First-principles data

At the RPBE//rev-vdW-DF2 level, the reaction Ru(tmm)(CO)3* → Ru(CH2C(CH)CH2)(CO)3* + H* on Ru(10-15) precovered with 8.9 O per nm² (1.69 nm² cell, tmm: trimethylenemethane) (remark: the layer rearranges into a higher form than its reference, and a lower one may exist; an adsorbed state may be short-lived; the layer has a lower arrangement that the search missed; the search may have missed a lower arrangement of the layer; the barrier may be too low, as DFT didn't follow the whole path) shows an activation energy (Ea) relative to the adsorbed reactant state of 1.36 eV.